Cl6P (P-1, #2) by r2SCAN+D4 => volume per atom 28 Å³/atom
Be3VW2 (P63/mmc, #194) by r2SCAN => theoretical density 10.66 g/cm3, signed distance to the hull of all other phases (positive above) 217 meV atom⁻¹, cohesive energy of the solid 5.37 eV per atom, DOS at E_F 0.47 per eV per atom